Calculated properties

Compound; System; Functional; Remark; log₁₀ of the uptake selectivity ratio, oxidized TiN over SiO₂, at 150 °C; log₁₀ of the uptake selectivity ratio, oxidized TiN over SiO₂, at 250 °C; log₁₀ of the uptake selectivity ratio, oxidized TiN over SiO₂, at 350 °C
TiN(111) bearing a full monolayer of O on the next N sites, one third of them capped with H, vs. amorphous SiO₂ at 4.1 OH/nm²; initial uptake of trimethylaluminium with no inhibitor, P_prec = 10 Pa; transition-state theory on optB88-vdW//r2SCAN+rVV10 (no better than guessing on published processes); "r2SCAN+rVV10 missed its lab check on sticking probabilities; first steps on ideal surfaces, not a film's selectivity; one patch of a glass that a learned potential made; the slab has a lower form; this approach missed its lab check on selectivity"; 0.0; 0.0; 0.0